DFT results

* (CH3)3CNH2(a) → CH3C(CH2)(CH3)NH2(a) + H(a) on Ir(111) precovered with 1.9 hexafluoroacetylacetonato ligands/nm², 1.61 nm² cell, hfac: hexafluoroacetylacetonate: r2SCAN+rVV10//rev-vdW-DF2 (remark: the same calculation in rev-vdW-DF2 missed its lab check on clean surfaces' barriers) activation barrier from the adsorbed reactant 0.53 eV
* the reaction Rh(C2H4)2(Cp)* → Rh(C2H4)2* + (Cp)* on Rh(111) precovered with 10.2 O per nm², 1.57 nm² cell: rev-vdW-DF2 (remark: this method missed its lab check on clean surfaces' barriers; includes a transfer of charge that depends on the cell, and is probably overstated; the barrier may be too high, as the path starts above the reactants' lowest state; DFT didn't follow the whole path) activation barrier from the adsorbed reactant 1.47 eV